amorphous InGaZnO4 (cooled at 270 K/ps), O atom (bonded to 1 In and 2 Ga; 3.28 Å from the defect) at an O vacancy (charge 0; the missing O was bonded to 2 In, 1 Ga and 1 Zn; nearest metals Ga at 1.6 Å, In at 1.9 Å, Zn at 2.0 Å, In at 2.3 Å and In at 3.6 Å) | r²SCAN (remark: not checked against measurements; a learned potential made the glass; with the core hole its sign may differ) | O 1s XPS binding energy shift (initial-state approximation) referenced to the mean of all O sites in the defect-free film -0.08 eV | initial-state O 1s core-level binding energy shift relative to the same atom in the defect-free structure -0.17 eV